Calculated properties

| crystal | symmetry | case | functional | remark | result |
|---|---|---|---|---|---|
| Nb14WZn | P4/mmm | neutral Nb vacancy (site 1 of 5), 32-atom cell, from the pure elements | DFT-HSE06 | doubtful: it includes the strain energy of another functional's geometry | defect formation energy 2.9 eV |
| Au1 Mo1 V2 | - | (100)-oriented film, ~9 Å thick, indexed on the ordered crystal's axes, outermost Au replaced by Cu | DFT-PBEsol | - | density of states within about 0.2 eV of the Fermi energy 0.878 states/eV per atom; near-EF spin polarization 11.85 %; maximum local spin moment 1.837 μB |
| Au1 N1 Sr2 | R-3m | - | DFT-r2SCAN | doubtful | conduction-band effective mass 0.24 m0 |
| Fe2CuAl3 | P4/mmm | - | DFT (LDA) | - | computed band gap Eg 0.0 eV |
| PbI2 (lead iodide) | P3m1 | two-dimensional crystal, 3-layer | r2SCAN+rVV10 | - | electron affinity 3.7 eV |
| Mg1 O6 Ti3 | R-3 | (11-20) surface plane, thickness t = 5.2 Å | DFT-r2SCAN | - | surface energy σ 1.4 J/m^2 |
| Pd5 Si1 Ti1 | P4/mmm | neutral palladium interstitial (Pd_i), 28-atom supercell | HISS | - | density of states within about 0.4 eV of the Fermi energy 0.197 states/eV per atom |
| Y2CrPt3Si4 | P-4m2 | - | r2SCAN+rVV10 | - | density of states within about 0.4 eV of the Fermi energy 0.340 states/eV per atom; near-EF spin polarization -1.64 %; maximum local spin moment 2.841 μB |
| Ba3 O2 | I4_1md | (110) surface plane, thickness t = 10.9 Å | DFT-r2SCAN | - | nearest-neighbor distance averaged over all atoms 2.433 Å; film thickness measured between the outermost atomic centers 10.46 Å; shortest interatomic distance 2.294 Å |
| Al2 Fe5 | R-3m | - | HSEsol | - | net magnetization 1.9 μ_B/atom |
| Ag3 Ba3 Ca2 Pd3 Sr1 | C2 | - | DFT (LDA) | doubtful: it includes the strain energy of another functional's geometry | BaSrPdAg–BaCaPdAg mixing energy (Amm2 endmembers as reference) 1.138 meV/atom |
| CoNi3GeSi3 | R3 | - | HISS | - | computed band gap Eg 0.0 eV |
| O9 Si2 Sn1 Zn3 | C2 | - | DFT-r2SCAN | - | ZnSiO3–ZnSnO3 mixing energy (Amm2 endmembers as reference) -7.849 meV/atom |
| WMoS2Te2 | P2/m | sheet, 2 layers | GW (G0W0@r2SCAN) | - | computed band gap Eg 1.6 eV |
| Hf1 Mg1 O6 Y2 | R3 | selenium-for-oxygen substitution (Se_O) (site 1 of 2), site fraction 1/24 | DFT-HSE06 | - | computed largest Eg near the Fermi energy 5.203 eV; computed electronic gap between occupied and empty levels 5.203 eV |
| Br2 H1 Tl1 | I4/mcm | (100) surface plane, thickness t = 7.3 Å | HISS | - | computed lowest direct band-gap energy E_dir 4.138 eV |
| Co2 Fe6 N1 | I4/mmm | (101) surface plane, thickness t = 4.1 Å | DFT-r2SCAN | - | density of states within about 0.2 eV of the Fermi energy 0.546 states/eV per atom; near-EF spin polarization -46.87 %; maximum local spin moment 2.997 μB |
| Ag3 Al1 | C2/m | (100) surface plane, thickness t = 8.0 Å | r2SCAN+SOC | - | work function Φ 4.3 eV |
| Cd1 Ge1 K2 O4 | I-4 | (100) surface plane, thickness t = 5.9 Å | DFT-PBEsol | - | surface energy σ 0.3 J/m^2 |
| Hf1 Mg1 Zn2 | Fm-3m | copper-for-magnesium substitution (Cu_Mg), site fraction 1/8 | DFT-r2SCAN | - | substitution energy E_sub 0.3 eV |
| Mo3 S2 Se6 W1 | Pm | neutral antisite selenium on the sulfur sublattice (Se_S) (next to 2 Mo and 1 W), 24-atom supercell | r2SCAN+rVV10 | - | avg. 1NN radial relaxation around the defect (+ outward, − inward) 0.024 Å; max. displacement of host atoms 0.026 Å |
| Mg1 Ni6 Ti5 | C2/m | - | r2SCAN+rVV10 | - | density of states within about 0.4 eV of the Fermi energy 0.933 states/eV per atom |
| NaAgO | Cmme | neutral Ag interstitial, 24-atom cell | DFT-HSE06 | - | computed largest Eg near the Fermi energy 1.484 eV; computed electronic gap between occupied and empty levels 0.000 eV |
| MgZn2S2Se | Cm | neutral Zn vacancy (next to 2 S and 2 Se), 36-atom cell | DFT-PBEsol | doubtful: the moment doesn't fit the electron count, so bands are partly filled on this k-mesh | computed largest Eg near the Fermi energy 1.975 eV; computed electronic gap between occupied and empty levels 0.000 eV |
| Ga1 Ni1 Zr4 | I422 | - | r2SCAN+rVV10 | - | density of states within about 0.2 eV of the Fermi energy 1.032 states/eV per atom |
| Nb2 S1 Se2 Sn2 Te5 | Cm | - | r2SCAN-L | doubtful: it includes the strain energy of another functional's geometry | NbSnS3Se–NbSnTe3Se mixing energy (Pm endmembers as reference) 8.701 meV/atom |
| Cu2 Hg1 S4 Si1 | Pmn2_1 | ruthenium-for-silicon substitution (Ru_Si), site fraction 1/4 | r2SCAN+D3(BJ)-ATM | - | substitution energy E_sub 1.9 eV |
| Au5 In2 Sb2 | P-3m1 | (11-20) surface plane, thickness t = 4.1 Å | DFT-r2SCAN | - | density of states within about 0.2 eV of the Fermi energy 0.363 states/eV per atom |
| Ag1 Au1 Sc1 Y1 | P4mm | (110) surface plane, thickness t = 4.9 Å | TM | - | work function Φ 3.5 eV |
| Ga1 In1 Sb2 | Pmc2_1 | (110) surface plane, thickness t = 3.9 Å | DFT (LDA) | - | ionisation energy 5.1 eV |
| KGeH3 (potassium germyl) | P2_1/m | - | N12-SX | - | computed band gap Eg 3.2 eV |
| GaSb (gallium antimonide) | I-4m2 | (100) surface plane, thickness t = 13.6 Å | HSEsol | doubtful: it includes the strain energy of another functional's geometry | surface energy σ 0.5 J/m^2 |